Calculated properties

PBE run on monoclinic Cu2Co3 (space group C2/m), +1.6% equibiaxial strain in (100), other strain components zero finished: magnetic moment per atom = 1.0 Bohr magnetons per atom
PBEsol run on CsCl-type HgMn (space group Pm-3m), -1% uniaxial strain along [001] finished: magnetic moment per atom = 0.0 Bohr magnetons per atom
PBE run on monoclinic MnRu3O8 (space group C2/m), +3% equibiaxial strain in (001), other strain components zero finished: magnetic moment per atom = 0.2 Bohr magnetons per atom
vdW-DF2 run on orthorhombic CrBiS2Br2 (space group Pmm2), +1.2% [010] uniaxial strain finished: magnetic moment per atom = 0.5 Bohr magnetons per atom
RPBE run on cubic SrRuO3 (space group Pm-3m) finished: magnetic moment per atom = 0.4 Bohr magnetons per atom [experiment: SrRuO3 (orthorhombic): saturation moment per atom = 0.28 μB (low temperature)]
PBEsol run on Pb2CoZnSe4 (space group P4/mmm) (remark: doubtful) finished: magnetic moment per atom = 0.2 Bohr magnetons per atom
r²SCAN run on cubic Ni20B6Sn3 (space group Fm-3m), -3% [111] uniaxial strain (remark: doubtful) finished: magnetic moment per atom = 0.0 Bohr magnetons per atom
PBE run on MnNiGaSn (space group F-43m) finished: magnetic moment per atom = 0.9 Bohr magnetons per atom
PBE run on Cs2VPbCl6 (space group Fm-3m) finished: magnetic moment per atom = 0.3 Bohr magnetons per atom
PBEsol run on tetragonal NbTiO4 (space group I-4m2), ε_biax = +1.2% in the (001) plane finished: magnetic moment per atom = 0.1 Bohr magnetons per atom
PBE+U run on Cs2RbCr2F9 (space group P63/mmc) finished: magnetic moment per atom = 0.0 Bohr magnetons per atom
PBE run on rhombohedral CoFe2Mn (space group R-3m), +2% [11-20] uniaxial strain, lateral dimensions fixed (remark: doubtful) finished: magnetic moment per atom = 1.0 Bohr magnetons per atom
PBE+U run on KCdMn2F7 (space group Imma) finished: magnetic moment per atom = 0.0 Bohr magnetons per atom
PBE run on rhombohedral Ga3PbCo3Mn (space group R3), ε_biax = +2% in the (0001) plane finished: magnetic moment per atom = 0.6 Bohr magnetons per atom
PBE+U run on monoclinic Ti3FeRbO8 (space group Cm) finished: magnetic moment per atom = 0.0 Bohr magnetons per atom
PW91 run on CaRuO2Se (space group P4/mmm) (remark: doubtful) finished: magnetic moment per atom = 0.1 Bohr magnetons per atom